α-cristobalite SiO2(101) with 4.9 single silanols per nm², etch step (*O)Si(OH)3 + H3PO4(g) → *OH + Si(OH)3(OPO(OH)2)(g) (H3PO4 breaking the last Si-O back bond; once the site has reacted with 2 H2O), 1.63 nm² cell
functional: r2SCAN+rVV10
interatomic distance between the newly bonded O and H atoms in the product: 0.97 Å